DFT results

[r2SCAN+rVV10] Hf3NiIr2Cu3Al3 (Imm2, #44): DOS within ~0.4 eV of EF = 0.472 states/eV per atom, enthalpy of mixing ΔH_mix from the F-43m end members HfIrCuAl and HfNiCuAl = 2.611 meV/atom
[HSE06] NaZnSb (P6_3mc, #186) (remark: doubtful: it includes the strain energy of another functional's geometry): formation enthalpy = -0.38 eV atom⁻¹
[r²SCAN] Sn2TaNbO7 (Cm, #8), +2% [001] uniaxial strain: lowest zone-centre optic mode frequency (negative when imaginary) = 60.90 cm-1, mean clamped-ion dielectric constant = 5.614, directionally averaged long-wavelength refractive index = 2.369
[BEEF-vdW] Cs2AuCl (Cmcm, #63), under biaxial strain of +2.4% in the (001) plane (remark: doubtful: it relaxed to a cell whose proportions differ from the given one's by over 8%): calculated Eg = 1.95 eV